DFT results

Calculations on an O atom (neighbours Ga at 1.84 Å (which has 4 O), In at 2.10 Å (6 O), In at 2.12 Å (5 O); 2.5 Å from the defect) at interstitial H (charge -1; as H on metal; nearest metals Zn at 1.8 Å, In at 2.0 Å, In at 2.4 Å, Ga at 2.7 Å and Ga at 2.7 Å) in amorphous InGaZnO4 quenched at 3 K/ps with LAK ΔSCF on r2SCAN geometries (remark: not checked against measurements; a learned potential made the glass; usually not the lowest form at this charge; without the cell's charged background, about 0.2 eV higher per unit of positive charge) yield an O 1s chemical shift in binding energy, referenced to the average of all O sites in the defect-free film of -0.31 eV.

Calculations on an O atom (neighbours Ga at 1.83 Å (which has 4 O), Zn at 1.96 Å (4 O), In at 2.10 Å (5 O)) in a-In–Ga–Zn–O with cation ratio In:Ga:Zn = 4:2:3 (quenched structure 6, no defects) with LAK ΔSCF on r2SCAN geometries (remark: not checked against measurements; a learned potential made the glass) yield an O 1s chemical shift in binding energy, referenced to the average of all O sites in the defect-free film of 0.18 eV.

Calculations on an O atom (of a hydroxyl; neighbours Ga at 1.92 Å (which has 5 O), In at 2.11 Å (6 O); H at 0.967 Å; 0.97 Å from the defect) at interstitial H (charge -1; as a hydroxyl; nearest metals Ga at 2.4 Å, In at 2.6 Å, In at 2.6 Å, Ga at 2.8 Å and In at 2.9 Å) in a-In-Ga-O (cation ratio In:Ga = 2:1) with HSE06 ΔSCF on r2SCAN geometries (remark: a learned potential made the glass; metals trap two of the electrons, and in HSE06 such forms are almost never as stable as charge +1; without the cell's charged background, about 0.2 eV higher per unit of positive charge) yield an O 1s chemical shift in binding energy, referenced to the average of all O sites in the defect-free film of 1.67 eV.

Calculations on an O atom (bonded to O and Si of the surface) of adsorbed atomic O on F-covered α-cristobalite SiO2(101) (F coverage = 4.9 nm⁻²) (0.61 nm⁻² coverage) with PBEsol ΔSCF on r2SCAN+rVV10 geometries (remark: not checked against measurements; a bond of the surface opens; less sure, as electrons probably drifted into a level that the hole pulls down) yield a ΔEB(O 1s) relative to O bound to 2 H in H2O(g) of 0.21 eV.

With HSE06 ΔSCF on r2SCAN+rVV10 geometries, we obtain for an O atom (in a molecule with no bond to the surface; bonded to C; accepting 2 H bonds from O) of intact adsorbed acetylacetone (enol) on (0001)-oriented α-Al2O3 with its surface hydroxylated to 15.3 bridging OH per nm² (0.73 nm⁻² coverage) (remark: not checked against measurements; less sure, as electrons probably drifted into a level that the hole pulls down) an O 1s CLS w.r.t. the C-bound O site of gas-phase H(acac) of -0.75 eV.

With RPBE ΔSCF on r2SCAN+rVV10 geometries, we obtain for an O atom (in C9H9O3Ru; bonded to C; O-C 1.15 Å) of the adsorbed product of the step Ru(dmbd)(CO)3 → C9H9O3Ru* + H* (Ru(dmbd)(CO)3 dissociates at a C-H bond of one of the diene's methyls; dmbd = 2,3-dimethylbutadiene) on bare Pt(111) (coverage 0.94 per nm²) (remark: not checked against measurements; the program warned about the relaxation's electronic state; the product may have lower forms; a charge-transfer final state, so the main line may lie higher) a work-function-corrected O 1s binding-energy shift (φ of the adsorbate-free surface added) relative to C-bound O in the free Ru(dmbd)(CO)3 molecule of -0.77 eV.

With r2SCAN ΔSCF, we obtain for an O atom (of a hydroxyl; neighbours Zn at 1.91 Å (which has 5 O), In at 2.10 Å (5 O); H at 0.981 Å; 0.98 Å from the defect) at interstitial H (charge -1; as a hydroxyl; nearest metals Zn at 2.4 Å, In at 2.7 Å, Ga at 2.7 Å, Zn at 2.7 Å and In at 2.8 Å) in amorphous In-Ga-Zn oxide (In:Ga:Zn = 1:3:2) (remark: a learned potential made the glass; metals trap two of the electrons, and in HSE06 such forms are almost never as stable as charge +1; includes a lasting rearrangement of the glass; without the cell's charged background, about 0.2 eV higher per unit of positive charge) an O 1s chemical shift in binding energy, referenced to the average of all O sites in the defect-free film of 0.09 eV.

With HSE06 ΔSCF, we obtain for an O atom (bonded to 1 Si at 1.66 Å and 1 P at 1.66 Å with an angle of 152°; bonded to the added P; 0.1 Å into the Si0.75Ge0.25 from the Si0.75Ge0.25/SiO2 interface at the channel's upper face) at a Si dangling bond (backed by one Ge, one O and one Si) with P in place of the Si (charge 0; 0.5 Å into the Si0.75Ge0.25 from the Si0.75Ge0.25/SiO2 interface at the channel's upper face) in a stack of HfO2/SiO2 bilayer on (001)-oriented Si0.75Ge0.25 epitaxially strained to the Si lattice (remark: atoms' shifts narrowly missed their lab check; one small model of the interface; the alloy is an ordered stand-in; includes this model's interface dipole) an O 1s core-level shift relative to the mean binding energy inside the defect-free amorphous SiO2 on the channel's upper face of -0.93 eV.